{"compound": "tungsten", "space_group": "Im-3m", "system": "He trapped at a vacancy", "method": "PBEsol on rescaled r2SCAN geometries", "remark": "not checked against measurements", "log₁₀ cv for 50% He trapping at 100 °C (cv in vacancies per host atom)": -61.7, "log₁₀ cv for 50% He trapping at 400 °C (cv in vacancies per host atom)": -33.9, "log₁₀ cv for 50% He trapping at 800 °C (cv in vacancies per host atom)": -20.9}
{"compound": "alpha-quartz silicon dioxide", "space_group": "P3221", "system": "C-N pair (C_Si–N_O), charge -1, atom: N with 1 C at 1.32 Å and 1 Si at 1.63 Å, part of the defect", "method": "HSE06 ΔSCF on r2SCAN geometries", "remark": "such values missed their lab check", "N 1s BE shift referenced to the nitrogen-on-oxygen defect with charge -1 [eV]": 0.80}
{"compound": "wurtzite AlN", "space_group": "P63mc", "system": "vacancy of Al, net spin 3 μB at charge 0 and 2 μB at charge -1", "method": "HSE", "remark": "such values missed their lab check", "ΔE_rel at q = 0, initial geometry q = -1 [eV]": 0.63, "Huang–Rhys factor for lattice relaxation after the charge-state change -1 → 0, evaluated in charge state 0": 10, "ħΩ (charge 0, 0/-1 configuration coordinate) [meV]": 52, "ΔE_rel at q = -1, initial geometry q = 0 [eV]": 0.64, "Huang–Rhys factor for lattice relaxation after the charge-state change 0 → -1, evaluated in charge state -1": 9.1, "ħΩ (charge -1, 0/-1 configuration coordinate) [meV]": 60}
{"compound": "C dangling bond (backed by three Si, a C adatom over a second-layer C) near the interface of nitrided SiO2 on the polar faces of 4H-SiC", "system": "0.5 Å into the amorphous SiO2 from interface 1, the Si face, (0001), of 4H-SiC against nitrided SiO2, total charge +1, reaction: C-H + H in a bond of the channel → bare C + H2", "method": "HSE", "remark": "one path at one site in one model; the bonds that change differ from those named; an end point may not be fully relaxed; this method missed its lab check", "energy of the initial state relative to the neutral dangling bond alone, H2 in the gas and a hole at the valence edge of 4H-SiC [eV]": -2.43}